{"formula": "Al4PbV7C4", "sg": "#8", "case": "closely spaced dopants", "xc": "HSE06", "remark": "doubtful: it includes the strain energy of another functional's geometry", "E_int of the pair (< 0 for attraction) [eV]": -3.133}
{"formula": "LiNbO3-type magnesium titanate", "case": "Bi-on-Ti substitution, 1 in every 8 substituted", "xc": "PBEsol", "net magnetic moment of the simulation cell (spin only) [μ_B]": 0.998, "largest single-site spin moment (m_max) [μ_B]": 0.170}
{"formula": "CdPbBr2I2", "sg": "#12", "case": "freestanding sheet, number of layers: 3", "xc": "N12", "EA [eV]": 3.68}
{"formula": "Hf2TiN2", "sg": "C2/m", "case": "(001) surface, 11.3 Å film", "xc": "r2SCAN", "average nearest-neighbor distance [Å]": 2.059, "extent of the slab's atomic coordinates along the surface normal [Å]": 9.967, "shortest interatomic distance [Å]": 1.888}